Calculated properties

1. Sr2CdSb2 [Cmc21], (001) surface: r²SCAN+rVV10 (remark: may be polar) surface energy 0.7 J m⁻²
2. ZB GaAs: r2SCAN meta-GGA formation enthalpy -0.5 eV/atom; vs measured: formation enthalpy = -71 kJ/mol, or -0.368 eV/atom (298 K)
3. GaHfTe [P4/nmm, #129]: r²SCAN+D4 elastic shear modulus 61 GPa, modulus of elasticity 151 GPa
4. Ni3Ge(10-10) slab [P63/mmc, #194], spin polarisation off: r2SCAN meta-GGA vacuum work function 4.8 eV
5. BS [C2/m, #12], temperature: 300: HSE06+D3 phonon thermal conductivity along c at 300 K from Boltzmann transport calculations with the HSE06 hybrid functional 50.85 W/mK
6. LaAlTeO6 [P312, #149], temperature: 300: Boltzmann equation in PET-MAD, on a structure that the potential relaxed and DFT didn't κC/(κP + κC) at 300 K (phonon BTE, ML potential) 2.36 %, 4ph share of the total scattering rate of heat-carrying phonons at 300 K (phonon BTE with an ML potential) 3.6 %, Λ at κ_cum/κL = 0.5 (MLP-based phonon BTE, 300 K) 31.8 nm, BTE-calculated a-axis lattice thermal conductivity κL at T = 300 K using a machine learning potential (MLP) 8.70 W/mK, MLIP-BTE κl ∥ b at 300 K 8.70 W/mK, lattice thermal conductivity along the c axis at 300 K (BTE, MLIP) 7.97 W/mK
7. SmBi3(211) slab [Pm-3m, #221]: r²SCAN+rVV10 surface energy 0.6 J m⁻²
8. HfGeSi [Cmcm, #63]: r²SCAN+rVV10 theoretical density 9.18 g/cm³, decomposition energy (negative if stable) 35 meV per atom, crystal binding energy relative to isolated atoms 5.74 eV/atom, DOS at the Fermi level 0.21 per eV per atom